DFT results

HSE06 predicts that Li3RuCl8 in C222 has a calculated energy gap of 0.9 eV.